Compound & Space group & Case & Method & Result & observed \\
\hline
NbWTe4 & Cm & - & r²SCAN+rVV10 & density 8.34 g/cm³; energy above competing phases 18 meV/atom; cohesive energy 4.51 eV/atom; states at Fermi level 0.38 per eV per atom & - \\
Sm$_2$FeRh$_5$B$_2$ & P4/mbm & (111)-oriented surface & DFT-r2SCAN & surface energy 1.67 J/m2 & - \\
barium difluoride & P4/nmm & - & DFT-r2SCAN & bulk modulus 58 GPa & BaF2 (Fm-3m): bulk modulus 57 GPa \\
cuprous aluminum chloride & I-4 & interstitial H (H$_{\mathrm{i}}$) & the study of a defect (r²SCAN, against HSE06's band edges) & defect's formation energy in mid-gap, under the growth that favours it 1.96 eV & - \\
LiZn5V5O17(SO4) & P1 & - & r²SCANh & formation energy -2.17 eV/atom & - \\
barium trititanate & P-1 & - & DFT-r2SCAN & theoretical least direct gap 3.21 eV & - \\
Ni3Sn & P63/mmc & - & DFT-r2SCAN & density 9.77 g/cm³; energy above competing phases 8 meV/atom; cohesive energy 4.43 eV/atom; states at Fermi level 0.51 per eV per atom & - \\
ZnW$_6$O$_{12}$ & R-3 & - & DFT-r2SCAN & magnetic moment 0.00 μB/atom & - \\
Mg2ZnTe3 & Pnnm & - & r²SCAN+rVV10 & density 4.30 g/cm³; energy above competing phases 32 meV/atom; cohesive energy 2.97 eV/atom & - \\
RbReF6 & R-3 & - & DFT-r2SCAN & shear modulus 9 GPa; Young's modulus 23 GPa & - \\
Sc2Ta7O2 & I4/mmm & - & DFT-r2SCAN & mean surface energy of the equilibrium shape 1.76 J/m²; share of the equilibrium shape on its main form of face 43 %; flatness of the equilibrium shape 1.66; elongation of the equilibrium shape 1; sphericity of the equilibrium shape 0.86; formation energy of a 5 nm particle -0.827 eV per atom & - \\
Ti$_{21}$Mo$_7$N$_{30}$ & P-31m & - & DFT-r2SCAN & volume 9.8 Å³/atom & - \\
KLiBa2B12Se2 & Imm2 & - & DFT-r2SCAN & magnetic moment 0.00 μB/atom & - \\
Ni$_2$Tl$_2$Ga & P-3m1 & - & DFT-r2SCAN & formation energy 0.05 eV/atom & - \\
Cu$_4$Al$_4$Si$_7$Se$_{10}$S$_8$ & P1 & - & the study of doping limits (r²SCAN, against HSE06's band edges) & p-type doping limit above the valence-band top 0.58 eV; n-type doping limit below the conduction-band bottom 0.59 eV; lower doping limit 0.58 eV & - \\
Zr$_2$RhB$_6$ & Pbam & - & DFT-r2SCAN & volume 9.8 Å³/atom & - \\
TiVN$_2$ & R-3m & - & DFT-r2SCAN & formation energy -1.62 eV/atom & - \\
Cu$_{24}$Ge$_7$Se & Imm2 & - & DFT-r2SCAN & theoretical band gap 0.00 eV & - \\
RhIrGe2 & Pmn21 & (001) surface & DFT-r2SCAN & surface energy 1.64 J/m2 & - \\
Ag5Au2In5(SO4)12 & P2/m & (001) surface & DFT-r2SCAN & surface energy 0.31 J/m2 & - \\
Cs$_5$AsS$_4$F$_2$ & Amm2 & - & DFT-r2SCAN & electronic permittivity by r2SCAN 2.85 & - \\
CdIn$_2$GeP$_4$ & I-42m & - & HISS & theoretical band gap by HISS 1.97 eV; theoretical excess of the least direct gap over the band gap by HISS 0.00 eV & - \\
AgAuSe & C2/m & - & r²SCANh & volume 22.5 Å³/atom & - \\
PrNdF6 & Pmc21 & - & DFT-r2SCAN & bulk modulus 116 GPa & - \\